Computed values

With r2SCAN meta-GGA, we obtain for RhPt9Ga2 (P4/mmm) a density of states at the Fermi energy of 0.98 per eV per atom.
Calculations on AcCuO3 (Pm-3m) with r2SCAN meta-GGA yield a density of states at the Fermi energy of 0.067 per eV per atom.
With r2SCAN meta-GGA, we obtain for Fe7Ge6Zr4 (Im-3m) a density of states at the Fermi energy of 0.37 per eV per atom.
With r2SCAN meta-GGA, we obtain for Zr2Pd3 (Cmcm) a density of states at the Fermi energy of 0.56 per eV per atom.
Calculations on AsC3V4 (P63/mmc) with r2SCAN meta-GGA yield a density of states at the Fermi energy of 0.58 per eV per atom.
Calculations on Pd3Sb4Sr2Ti (P-4m2) with r2SCAN meta-GGA yield a density of states at the Fermi energy of 0.29 per eV per atom.
With r2SCAN meta-GGA, we obtain for MgPd2Te (P4/mmm) a density of states at the Fermi energy of 0.30 per eV per atom.
With r2SCAN meta-GGA, we obtain for Au9Sn2Sr (R-3m) a density of states at the Fermi energy of 0.32 per eV per atom.
Calculations on Cs3Sc2US6 (C2/m) with r²SCAN+rVV10 yield a density of states at the Fermi energy of 0.16 per eV per atom.
Calculations on Ge4Mn12N3 (P4/m) with r2SCAN meta-GGA yield a density of states at the Fermi energy of 0.52 per eV per atom.
Calculations on MgSc3S4 (I4/mmm) with r2SCAN meta-GGA yield a density of states at the Fermi energy of 0.36 per eV per atom.
With r2SCAN meta-GGA, we obtain for MgHfIr4Zn2 (P4/mmm) a density of states at the Fermi energy of 0.31 per eV per atom.
With r2SCAN meta-GGA, we obtain for NiRhSc2 (P4/mmm) a density of states at the Fermi energy of 0.51 per eV per atom.
With r²SCAN+rVV10, we obtain for MgTe8Zr4 (C2/m) a density of states at the Fermi energy of 0.40 per eV per atom.
With r²SCAN+rVV10, we obtain for K3Pa3PuSe8 (R-3m) a density of states at the Fermi energy of 0.52 per eV per atom.
With r2SCAN meta-GGA, we obtain for Au2Mg2ScZn2 (R-3m) a density of states at the Fermi energy of 0.40 per eV per atom.
With r2SCAN meta-GGA, we obtain for Sc5Si2Se2 (Cmce) a density of states at the Fermi energy of 0.57 per eV per atom.
Calculations on ZnGa4Al15 (P4/mmm) with r2SCAN meta-GGA yield a density of states at the Fermi energy of 0.35 per eV per atom.
Calculations on Mo2O5 (I-4) with r²SCAN+U yield a density of states at the Fermi energy of 0.014 per eV per atom.
Calculations on IrLiLu2 (Fm-3m) with r2SCAN meta-GGA yield a density of states at the Fermi energy of 0.44 per eV per atom.
Calculations on FeIrO5 (P-1) with r²SCAN+U yield a density of states at the Fermi energy of 0.34 per eV per atom.
With r2SCAN meta-GGA, we obtain for CuNiPd4 (P4/mmm) a density of states at the Fermi energy of 0.67 per eV per atom.
Calculations on Zr2Ir2Zn (Immm) with r2SCAN meta-GGA yield a density of states at the Fermi energy of 0.84 per eV per atom.
Calculations on Al2CuNi4 (P21/m) with r2SCAN meta-GGA yield a density of states at the Fermi energy of 0.54 per eV per atom.
With r²SCAN+rVV10, we obtain for K4LiPa3Se8 (R-3m) a density of states at the Fermi energy of 0.41 per eV per atom.
With r2SCAN meta-GGA, we obtain for FePtAl (Cmcm) a density of states at the Fermi energy of 0.37 per eV per atom.
With r²SCAN+rVV10, we obtain for Br4Fr2Tl (I4/mmm) a density of states at the Fermi energy of 0.13 per eV per atom.
With r2SCAN meta-GGA, we obtain for Co4LaNaP4 (P4/mmm) a density of states at the Fermi energy of 0.52 per eV per atom.
With r²SCAN+rVV10, we obtain for InPo2Y (R-3m) a density of states at the Fermi energy of 0.016 per eV per atom.
Calculations on Co4Ge7Ti4 (I4/mmm) with r2SCAN meta-GGA yield a density of states at the Fermi energy of 0.56 per eV per atom.
With r²SCAN+rVV10, we obtain for Sr4AlBi4 (P42/nmc) a density of states at the Fermi energy of 0.49 per eV per atom.
With r2SCAN meta-GGA, we obtain for CaCoN4Ta2 (Cmcm) a density of states at the Fermi energy of 0.055 per eV per atom.